Computed values

Y2Ni2GeSi (space group P-6m2) (on the lattice of La2Ni2GeSi) was studied in r2SCAN meta-GGA (remark: without LO-TO splitting), where its highest optical phonon frequency at Γ equals 293 cm-1.
Mn2Fe3 (space group Fmmm) (under 12 GPa pressure) was studied in MEAM (force field) (remark: without LO-TO splitting), where its highest optical phonon frequency at Γ equals 302 cm-1.